DFT results

crystal, space group, method, net magnetization [Bohr magnetons per atom]
cubic Mn4NbSn, "F-43m, no. 216", r²SCAN, 0.00